At the optB88-vdW//rev-vdW-DF2 level, *CHCHCHCCHCH → *CHCHCCHCHC + *H over Rh(100) (remark: not checked against measurements) shows a reaction energy with each species adsorbed separately of -0.05 eV.
At the r2SCAN+rVV10//rev-vdW-DF2 level, HCOOH* decomposition into HCO* and OH* on the Ir(111) surface carrying 1.9 acac groups per nm² (1.61 nm² cell, acac: acetylacetonate) (remark: not checked against measurements) shows a reaction energy with each species adsorbed separately of -0.15 eV.
According to r2SCAN+rVV10, the etch step (*Ge)(*GeF)2GeF + F(g) → (*Ge)(*GeF)GeF2 + *GeF• (F• breaking the Ge-Ge chain bond) on Ge(110) terminated with one F per outermost Ge atom (lateral cell area of 1.36 nm²) (remark: not checked against measurements) has a reaction energy with the separated reactants as the zero of energy of -2.66 eV.
According to r2SCAN+rVV10//rev-vdW-DF2, the reaction Zr(cyclo[C(CH2)CHCHCHCH])* → Zr* + cyclo[C(CH2)CHCHCHCH]* on Si-terminated ZrSi2(021) (axes c < a < b) (remark: this method puts whole depositions too far uphill) has a reaction energy with each species adsorbed separately of 1.54 eV.
According to RPBE//r2SCAN+rVV10, the etch step *Ga + *AsH2 + HBr(g) → *Ga-Br + AsH3(g) (HBr turning AsH2 into AsH3, with its Br going to Ga; once the site has reacted with 2 HBr) on clean In0.5Ga0.5As(110) surface (periodic slab with a lateral area of 1.46 nm²) (remark: not checked against measurements; other bonds change too; the alloy is an ordered stand-in) has an energy of the separated products relative to the separated reactants for the best site found of -1.08 eV.
At the rev-vdW-DF2//r2SCAN+rVV10 level, the etch step HF(g) → F (on 1 W) + H (on 1 O) (HF splitting its H-F bond, starting over W and O) on bare (001) surface of monoclinic WO3 (lateral cell area of 1.08 nm²) (remark: not checked against measurements; the product is barely a minimum) shows a reaction energy with the separated reactants as the zero of energy of -0.62 eV.
At the r2SCAN+rVV10 level, the etch step *RuO2 + *Cl → RuO2Cl(g) (the Ru is an adatom, and takes Cl from the terrace) on Ru(10-10) with 1.1×10¹⁴ cm⁻² Cl adsorbed on the terrace (lateral cell area of 0.92 nm²) (remark: not checked against measurements; r2SCAN+rVV10's magnetism here may be an artefact) shows a ΔE_rxn before desorption of the products of 0.47 eV.
According to rev-vdW-DF2 on r2SCAN+rVV10 geometries, the reaction In-O + H2 → In-H + H-O of one molecule with one In-O bond in non-crystalline In2O3 (mean value for 3 representative bonds) (remark: the same calculation in r2SCAN+rVV10 missed its lab check on reaction energies; a learned potential made the glass; the search is unsure in glasses with a metal; reducing the cations instead may be far more favourable) has an E(product) − E(empty glass) − E(free molecule) of 1.14 eV.
At the RPBE//r2SCAN+rVV10 level, the reaction OH* + aniline → NHPh* + H2O (surface group's replacement) on OH-functionalized amorphous InGaZnO4 (6.9 groups/nm²) (periodic cell with a 1.16 nm² cross section) (remark: not checked against measurements; one patch of a glass that a learned potential made; other bonds change too) shows a reaction energy from separated reactants to separated products of 1.10 eV and an E_des of the gas-phase product of 0.21 eV.
At the r2SCAN on r2SCAN+rVV10 geometries level, the reaction Si-N + HBr → Si-Br + H-N of one molecule with one Si-N bond in SiBCN (amorphous, 8 at% H, model formula Si28B24N54C8H10) (one reaction site selected for a low transition state, bond length 1.76 Å, 4 N on the attacked Si, 1 H and 2 Si on the leaving N, angles to that bond at N of 123° and 123°) (remark: the same calculation in r2SCAN+rVV10 missed its lab check on reaction energies; the glass is a bond-switching model; this glass's gap and easiest reactions may be those of defects; the molecule splits at another bond first; the attacked bond doesn't fully break) shows an E(product) − E(empty glass) − E(free molecule) of -0.69 eV.
At the optB88-vdW//rev-vdW-DF2 level, the dissociation of adsorbed CH3I into adsorbed CH3 and I on Ni/Si-terminated NiSi(010) (b < a < c setting) (remark: not checked against measurements) shows a reaction energy with each species adsorbed separately of -1.77 eV.
At the r2SCAN+rVV10//rev-vdW-DF2 level, splitting of CH3OH* into CH3* and OH* on the (321) face of molybdenum with preadsorbed fluorine at 10.8 × 10¹⁴ cm⁻² (simulation cell of 1.11 nm² in the surface plane) (remark: not checked against measurements) shows a reaction energy with each species adsorbed separately of -1.15 eV.
At the RPBE//rev-vdW-DF2 level, the dissociation of adsorbed NH into adsorbed H and N on Al-terminated NiAl(100) (remark: not checked against measurements) shows a reaction energy with each species adsorbed separately of -0.13 eV.
At the rev-vdW-DF2//r2SCAN+rVV10 level, the reaction CH3* + H* → CH4(g) (recombinative desorption) at two bonded surface atoms (Ga-CH3 and N-H) on otherwise clean GaN(10-10) containing one In in the nearest equivalent top site not bonded to the site (1.32 nm² slab cell) (remark: not checked against measurements) shows a net reaction energy to the desorbed, separated products of 1.48 eV, an energy of reaction to the adsorbed products (desorption not included) of 1.28 eV and a desorption energy of the gas-phase product of 0.19 eV.
At the rev-vdW-DF2 level, the reaction tmm* → CH2CCH2* + CH2* on Hf/N-terminated HfN(100) (tmm: trimethylenemethane) (remark: not checked against measurements) shows a reaction energy with each species adsorbed separately of 1.45 eV.
According to RPBE//rev-vdW-DF2, the elementary step CHCCHCC* → CCCHCC* + H* on CoAl(110) (Al/Co termination, O precoverage 4.4 nm⁻²) (simulation cell of 0.91 nm² in the surface plane) (remark: not checked against measurements; the layer rearranges into a lower form than its reference) has a reaction energy with each species adsorbed separately of -0.12 eV.